DFT results

* free pair of neutral helium and lead atoms, lowest-lying state found, measured from the free-atom dissociation limit: scalar-relativistic CCSD(T) (remark: not checked against measurements; lacks spin-orbit coupling, which matters here) energy relative to the separated atoms at R = 1.2 Å 12.16 eV, energy relative to the separated atoms at R = 1.3 Å 8.105 eV, energy relative to the separated atoms at R = 1.4 Å 5.438 eV, energy relative to the separated atoms at R = 1.5 Å 3.668 eV, energy relative to the separated atoms at R = 1.6 Å 2.482 eV, energy relative to the separated atoms at R = 1.8 Å 1.135 eV
* splitting of adsorbed CO into carbon and oxygen adatoms on the (110) surface of molybdenum precovered with 12.5 CO per square nanometer, A = 1.12 nm²: harmonic transition-state theory on RPBE//rev-vdW-DF2 (remark: the barrier may be too high, as the path starts above the reactants' lowest state) 200 °C forward rate constant, log10(k/s⁻¹) -7.4, 300 °C forward rate constant, log10(k/s⁻¹) -3.9, 400 °C forward rate constant, log10(k/s⁻¹) -1.5, log10 kb (s⁻¹ per site, unit coverages) at 300 °C -5.6, log10 of the reactive sticking coefficient at 300 °C, neglecting site blocking by the layer -21.3
* Si-terminated bare CoSi2(111) surface (outermost trilayer Si-Co-Si), Co atom (bonded to 3 C and N, and to Si of the surface) of intact adsorbed Co(CO)3(NO), coverage 0.91 × 10¹⁴ cm⁻²: r²SCAN+rVV10 (remark: at best metastable, as a reacted form is lower) shortest Co–C bond length 1.75 Å, largest bonded Co–C distance 1.80 Å, r(Co-N) 1.92 Å, r(Co_ads–Si_surf) 2.35 Å, height z (z = 0 at the top heavy atom of the adsorbate-free surface) 1.9 Å
* gas-phase reaction TiCp2Cl2 + HF → TiCp2FCl + HCl: r²SCAN-D4//PBE0-D3(BJ) (remark: not checked against measurements) 298 K reaction enthalpy -19.7 kJ/mol
* beta-Ga2O3, Mg dopant on a Ga site (Mg_Ga), at the 4i position with 6 O nearest neighbours at 2.00 Å on average: hybrid DFT (HSE06) (remark: a lower state may be missing; the carriers may be the host's own; a charge may not be stable; a further charge may be stable; not checked against measurements) highest stable charge q 1 e
* gaseous Si2H5, name: disilanyl radical: ωB97M-V//ωB97X-D3(BJ) (remark: not checked against measurements) vertical IE 8.19 eV, electron affinity (vertical) 1.22 eV, adiabatic electron affinity EA_ad 1.88 eV, first VDE of the corresponding monoanion 2.49 eV
* reaction Ru(Me-amd)2* + H* → Ru(Me-amd)* + HMe-amd* on Ru(0001), HMe-amd: N,N'-dimethylacetamidine, Me-amd: N,N'-dimethylacetamidinate: RPBE//rev-vdW-DF2 (remark: this method puts whole depositions too far uphill) ΔEr (each adsorbed species calculated separately) -0.06 eV
* amorphous mixed oxide of indium, gallium and zinc in the atomic proportions 1:3:6, Zn atom (bonded to 4 O; to 5 O without the defect; 2.47 Å from the defect) at an O vacancy holding one H (charge +1; as H on metal; the missing O was bonded to 2 Ga and 2 Zn; nearest metals Ga at 1.9 Å, Zn at 2.1 Å, Zn at 2.5 Å, Ga at 3.0 Å and Zn at 3.1 Å): HSE06 on r²SCAN geometries (remark: such values missed their lab check; a learned potential made the glass) zinc-67 quadrupolar coupling C_Q 41.9 MHz
* gas-phase dissociation CoCp(CO)(PH3)⁻ → Co(CO)(PH3)⁻ + Cp: ωB97M-V//ωB97X-D3(BJ) (remark: not checked against measurements; the double hybrid and the other functionals disagree; spin-contaminated; a ground state's spin is unsure; a structure keeps a stray imaginary mode) ΔE of dissociation at 0 K 3.54 eV
* amorphous SiO2 surface with 4.1 OH groups per nm², band of the Si-O stretch of O bonded to Hf and Si (one mode per cell) at the reacting site after the step O-H* + Hf(NEtMe)4 → O-Hf(NEtMe)3* + HNEtMe, simulation cell of 1.5 nm²: r²SCAN+rVV10 (remark: one small patch, and a learned potential made the glass; the product may have lower forms) d_avg of the bonds involved in the stretching mode 1.594 Å, Cartesian harmonic force constant k coupling the two atoms along their bond 28.5 eV/Å², relative contribution of the named vibration to the band 35 %
* amorphous InGaZnO4, O atom (bonded to 1 Ga and 2 Zn; 3.44 Å from the defect) at an O vacancy (charge 0; the missing O was bonded to 1 Ga and 2 Zn; nearest metals Zn at 1.8 Å, Zn at 2.4 Å, Ga at 3.5 Å, Zn at 3.6 Å and Zn at 3.6 Å): DFT (r2SCAN) (remark: not checked against measurements; a learned potential made the glass; it may ionize in a larger cell; includes a lasting rearrangement of the glass; with the core hole its sign may differ) initial-state contribution to the O 1s binding energy shift from the average over O atoms in the defect-free film 0.20 eV, initial-state ΔBE(O 1s) vs. the same atom without the defect 0.38 eV
* gas-phase ion-pair formation e⁻ + ZnH(SiMe3) → ZnH⁻ + SiMe3⁺ + e⁻: r²SCAN-D4//ωB97X-D3(BJ) (remark: not checked against measurements) 0 K thermochemical threshold energy 8.24 eV
* wurtzite Al0.67Sc0.33N with Zn on 8.33% of the cation sites and Si on 8.33% of the cation sites, stress-free, one quasi-random Al24Sc16Si4Zn4N48 cell, single domain: DFT (LDA) (remark: the same calculation in r2SCAN+rVV10 missed its lab check) piezoelectric coefficient d33 34.1 pm/V, piezoelectric coefficient d31 -12.2 pm/V, piezoelectric coefficient d15 -3.2 pm/V, substrate-clamped piezoelectric response d33,f along c 15.75 pm/V
* the gas-phase ligand exchange WO2Cl2 + Zn(C2H5)2 → WO2(C2H5)Cl + Zn(C2H5)Cl: transition-state theory with Eckart tunneling on PBE0-D3(BJ)//ωB97X-D3(BJ) (remark: not checked against measurements; overstated, as the saddle lies below the reactants) log₁₀[k∞(100 °C)/(cm³ molec⁻¹ s⁻¹)] -15.8, log₁₀[k∞(200 °C)/(cm³ molec⁻¹ s⁻¹)] -15.9, log₁₀[k∞(300 °C)/(cm³ molec⁻¹ s⁻¹)] -15.8, log₁₀[k∞(400 °C)/(cm³ molec⁻¹ s⁻¹)] -15.8
* C [#227], under uniaxial strain perpendicular to (111), in-plane lattice parameters fixed: DFT-PBEsol true axial stress σt under 15% tensile strain 86.1 GPa
* non-polar orthorhombic (Pbcn) HfO2 with Al on 12.5% of the cation sites and compensating vacancies on 3.12% of the O sites, with the dopants filling adjacent cation planes in turn, normal to the polar phase's c axis, stress-free, Hf28Al4O62 cell: r²SCAN+rVV10 (remark: not checked against measurements) shortest cell edge in the pseudocubic setting 4.891 Å, second-longest pseudocubic lattice parameter 5.118 Å, largest of the three pseudocubic cell lengths 5.615 Å
* hydroxylated monoclinic HfO2(001), with 7.6 bridging OH per nm², after adsorbing 5.7 HF per nm², removal of one surface atom as HfF4(g), 1.05 nm² cell: rev-vdW-DF2//r²SCAN+rVV10 (remark: not checked against measurements; a rebuilt layer, which a real surface needn't reach; an upper bound) ΔE_rem (minimum over sites found, any ligands supplied by the surface) 6.13 eV
* CO on CoAl(110) with mixed Al/Co termination, A = 0.91 nm²: RPBE//rev-vdW-DF2 (remark: not checked against measurements; at best metastable in rev-vdW-DF2; a forced packing, past saturation) coverage-averaged adsorption energy at 15.4/nm², per adsorbate, negative when stable -0.35 eV
* gas-phase dissociation Si(SiMe3)F3⁺ → Si(SiMe3)F2 + F⁺: ωB97M-V//ωB97X-D3(BJ) (remark: not checked against measurements) ΔE of dissociation at 0 K 14.81 eV
* Pd on free-standing pristine graphene under +2% biaxial strain (tensile): RPBE on r²SCAN+rVV10 geometries (remark: the same calculation in r2SCAN+rVV10 missed its lab check) binding strength at the deepest site, measured from the isolated atom (positive if bound) 0.76 eV, ΔETS for atom permeation, referenced to the gas-phase atom 9.38 eV
* gaseous MoCl(NCMe)2, name: bis(acetonitrile)chloromolybdenum: ωB97M-V//ωB97X-D3(BJ) (remark: not checked against measurements; spin-contaminated) adiabatic EA (anion rearranges during geometry optimization) 1.87 eV, E(neutral) − E(anion) at the rearranged anion geometry 2.05 eV
* diffusion of the interstitial H in bulk CsCl-type RuAl: DFT (r2SCAN) (remark: not checked against measurements) activation barrier for migration 0.20 eV
* reaction HCl* + O* → OH* + Cl* on Mo/N-terminated β-Mo2N(001): rev-vdW-DF2 (remark: this method missed its lab check; no saddle, as the path falls straight to the products; the top lies below the separated reactants or products) energy barrier of the proposed pathway from the isolated adsorbed reactants -0.50 eV
* gaseous [BCl2I]2: PBE0-D3(BJ) permanent electric dipole moment 0.02 D, E_HOMO -7.90 eV, theoretical HOMO/LUMO gap, ΔEH-L 5.79 eV, vibrational zero-point energy 36.6 kJ/mol, molar entropy under standard conditions of pressure, 298 K 484 J/(mol K), harmonic IR peak position of the most intense band 845 cm-1